Task: estimate the r2SCAN+rVV10 result for a neutral Ga atom on In's site in clean InSb (110) (1.80 nm² supercell).
Answer: mean Ga–host bond length with Ga in the top atomic layer 2.64 Å, average bond length between Ga in the second atomic layer and its host neighbors 2.68 Å, average bond length between Ga in the third atomic layer and its host neighbors 2.68 Å, mean Ga-host bond length in the third subsurface layer 2.68 Å and average bond length between a Ga atom in the sixth atomic layer and its host neighbors 2.68 Å

Q: What does r2SCAN+rVV10 give for a neutral Ga atom on Si's site in Si(001)-(2×1)-Br surface (2.36 nm² supercell)?
A: The mean Ga–host bond length with Ga in the top atomic layer is 2.46 Å, the average bond length between Ga in the second atomic layer and its host neighbors is 2.41 Å, the mean nearest-neighbour Ga–host distance in the third atomic layer, between dimer rows is 2.41 Å, the mean bond length of Ga to its host neighbors in the third layer below a dimer row is 2.39 Å, the average Ga bond length to host neighbours, layer 4 (between dimer rows) is 2.40 Å and the average Ga–host bond length, fourth atomic layer, beneath a dimer row is 2.37 Å.